First-principles data

compound & case & theory & remark & core-level C 1s binding-energy shift (relative to C bonded to N and 2 C in gaseous benzotriazole, 1.36, 1.39 and 1.41 Å from its heavy neighbours, after adding the adsorbate-free surface's work function) [eV] \\
\hline
bare TiN (100) substrate & C atom (bonded to N and 2 C; 4.2 Å above the adsorbate-free surface's top heavy atom) of intact adsorbed benzotriazole, adsorbate coverage of 0.86 per nm² & RPBE ΔSCF on r2SCAN+rVV10 geometries & not checked against measurements; the hole is probably overscreened in this small cell; a charge-transfer final state, so the main line may lie higher & -2.63 \\